Computed values

TiTaIr6B (P4/nmm) | r2SCAN meta-GGA | shear modulus G: 155 GPa | modulus of elasticity: 400 GPa
Be2N2Sr (I4/mcm) | r2SCAN+rVV10 | shear modulus G: 77 GPa | modulus of elasticity: 190 GPa